Relaxed structures from a DFT study of the reaction IrCl(CO)3* → IrCl(CO)2* + CO* on Ir(111) precovered with 5.8 CO per nm²

They can include metastable forms and reference structures, such as a clean host or a free molecule. Learned potentials proposed many of the starting structures, and made any amorphous part.

A slab (C6Ir96O6), relaxed in rev-vdW-DF2 with the first 64 atoms held:
108
Lattice="10.9144 0 0 -5.4572 9.4522 0 0 0 30" pbc="T T F"
Ir 1.364 0.788 6
Ir 4.093 0.788 6
Ir 6.822 0.788 6
Ir 9.55 0.788 6
Ir 0 3.151 6
Ir 2.729 3.151 6
Ir 5.457 3.151 6
Ir 8.186 3.151 6
Ir -1.364 5.514 6
Ir 1.364 5.514 6
Ir 4.093 5.514 6
Ir 6.822 5.514 6
Ir -2.729 7.877 6
Ir 0 7.877 6
Ir 2.729 7.877 6
Ir 5.457 7.877 6
Ir 0 0 8.228
Ir 2.729 0 8.228
Ir 5.457 0 8.228
Ir 8.186 0 8.228
Ir -1.364 2.363 8.228
Ir 1.364 2.363 8.228
Ir 4.093 2.363 8.228
Ir 6.822 2.363 8.228
Ir -2.729 4.726 8.228
Ir 0 4.726 8.228
Ir 2.729 4.726 8.228
Ir 5.457 4.726 8.228
Ir -4.093 7.089 8.228
Ir -1.364 7.089 8.228
Ir 1.364 7.089 8.228
Ir 4.093 7.089 8.228
Ir 0 1.575 10.456
Ir 2.729 1.575 10.456
Ir 5.457 1.575 10.456
Ir 8.186 1.575 10.456
Ir -1.364 3.938 10.456
Ir 1.364 3.938 10.456
Ir 4.093 3.938 10.456
Ir 6.822 3.938 10.456
Ir -2.729 6.301 10.456
Ir 0 6.301 10.456
Ir 2.729 6.301 10.456
Ir 5.457 6.301 10.456
Ir -4.093 8.665 10.456
Ir -1.364 8.665 10.456
Ir 1.364 8.665 10.456
Ir 4.093 8.665 10.456
Ir 1.364 0.788 12.684
Ir 4.093 0.788 12.684
Ir 6.822 0.788 12.684
Ir 9.55 0.788 12.684
Ir 0 3.151 12.684
Ir 2.729 3.151 12.684
Ir 5.457 3.151 12.684
Ir 8.186 3.151 12.684
Ir -1.364 5.514 12.684
Ir 1.364 5.514 12.684
Ir 4.093 5.514 12.684
Ir 6.822 5.514 12.684
Ir -2.729 7.877 12.684
Ir 0 7.877 12.684
Ir 2.729 7.877 12.684
Ir 5.457 7.877 12.684
Ir 5.465 0.013 14.921
Ir 8.186 0.015 14.919
Ir 1.366 2.336 14.894
Ir 4.114 2.344 14.896
Ir 9.536 2.341 14.896
Ir -0.01 4.724 14.881
Ir 2.744 4.724 14.883
Ir 5.473 4.72 14.9
Ir 8.178 4.72 14.9
Ir -4.086 7.112 14.901
Ir -1.368 7.102 14.893
Ir 1.369 7.113 14.877
Ir 4.106 7.102 14.892
Ir -2.711 9.438 14.928
Ir 5.443 9.439 14.93
Ir 6.826 2.368 14.957
Ir -2.704 6.29 17.046
Ir 5.459 6.291 17.042
Ir 0.032 1.609 17.062
Ir 2.71 1.608 17.058
Ir -1.311 3.95 17.051
Ir 1.375 3.94 17.06
Ir 4.06 3.956 17.057
Ir 0.036 6.255 17.056
Ir 2.715 6.264 17.05
Ir 1.379 8.623 17.051
Ir 5.427 1.588 17.26
Ir 8.23 1.583 17.276
Ir 6.831 3.996 17.295
Ir -1.321 8.609 17.287
Ir 4.08 8.608 17.293
Ir -4.078 8.662 17.288
C 5.277 1.695 19.103
C 8.4 1.682 19.114
C 6.846 4.353 19.11
C -1.106 8.31 19.1
C 3.887 8.303 19.107
C -4.069 8.772 19.131
O 6.857 4.592 20.241
O -0.961 8.107 20.229
O 3.759 8.095 20.236
O 5.183 1.774 20.252
O 8.51 1.756 20.262
O -4.061 8.855 20.283
